Computed values

| crystal | symmetry | case | theory | surface energy [J/m²] |
|---|---|---|---|---|
| Ni2FeMn(1 1 0) slab | P4mm, tetragonal | 5.2 Å film | DFT-PBE | 2.11 |
| CdMg2(0 0 1) slab | Cmcm, orthorhombic | 7.6 Å film | DFT-PBE | 0.55 |
| NiPdGe(11-20) slab | P3m1, trigonal | 6.1 Å film | DFT-PBE | 1.12 |
| Mg2SnS3 | Immm | (010) surface, 11.0 Å film | DFT-PBEsol | 0.21 |